DFT results

Formula & Space group & System & Theory & Result \\
\hline
LaZrNi$_{2}$Ge$_{2}$(11$\bar{2}$0) & P$\bar{3}$m1 & 4.2 Å thick film & HISS & theoretical band gap 0.00 eV \\
Rb2AuCl & R-3m & (10-10) surface, 8.1 Å film & optB88-vdW & theoretical band gap 0.78 eV \\
RbK₂TeH & P4/mmm & bromine substitutional on tellurium, 1 in 8 & HSE06 hybrid DFT & theoretical largest gap near E$_{F}$ 2.434 eV; theoretical energy gap between occupied and unoccupied states 0.675 eV; total magnetic moment per cell 1 μ_B; maximum local spin moment 0.014 μ_B \\
HfCuSiAs & P4/nmm & (100) surface, 7.2 Å film & rMS-RPBEl & DOS within ~0.2 eV of E$_{F}$ 0.429 states/eV per atom \\